Computed values

At the r2SCAN+rVV10 level, Zn substituting for In (site 2 of 3) in In5AlAs4P2 (Pmm2) (1 in 10) (remark: doubtful: it includes the strain energy of another functional's geometry) shows a substitution energy of 0.7 eV.